First-principles data

LaCr2SiGeC (P4mm, No. 99) was studied in DFT-PBEsol, where its volume equals 14.4 Å³ per atom. Within DFT-r2SCAN, Cu6Pd2BiSb (P-6m2, No. 187) is found to have a ρ of 9.402 g/cc, an average nearest-neighbor distance ⟨dNN⟩ of 2.467 Å, a unit-cell edge length a of 4.328 Å, a length of lattice vector c of 10.07 Å and a Pd-site bond length averaged over the 8 nearest neighbours of 2.710 Å. Within HSE06+D3, SiHF3 (P63) (at 8 GPa) is found to have a calculated direct gap Eg,dir of 10.56 eV. Within DFT (LDA), Co3Ni (Pm-3m, No. 221) (at 8 GPa) (remark: doubtful: it includes the strain energy of another functional's geometry) is found to have an enthalpy difference with respect to the P-6m2 structure of 13.09 meV per atom. Within DFT-HSE06, URe2 (Fd-3m, No. 227) is found to have a calculated bandgap energy of 0.00 eV. Rb2Se5 (C2/m, No. 12) was studied in MGGAC, where its electron effective mass equals 0.88 m₀. AlB6As7 (R3) was studied in DFT-PBEsol, where its electron effective mass equals 0.32 m₀. TaN (P6_3mc, No. 186) was studied in DFT (LDA), where its density of states within about 0.2 eV of the Fermi energy equals 0.222 states/eV per atom. PbCd2ZnSe4 (Pm, No. 6) (Pm order with 62% unlike pairs) was studied in DFT-HSE06, where its volume equals 29.0 Å³ per atom. Within r²SCAN+rVV10, ordered In0.5Al1.5S0.5Te2.5 (Cm, No. 8) (at 4.5 GPa) is found to have a hole effective mass mh* harmonically averaged over directions of 0.747 m₀. Within WC, Cs2CuRhF6 (Fm-3m, No. 225) is found to have a formation enthalpy of -2.23 eV atom⁻¹. ordered In0.5Al0.5P (P-4m2, No. 115) (at 2 GPa) was studied in DFT (LDA), where its hole effective mass mh* harmonically averaged over directions equals 0.251 m₀.